{"compound": "AlB2", "space_group": "P6/mmm", "system": "(10-10) in-plane biaxial strain of +0.75%", "method": "PBE", "density of states within about 0.2 eV of the Fermi level [states/eV per atom]": 0.126}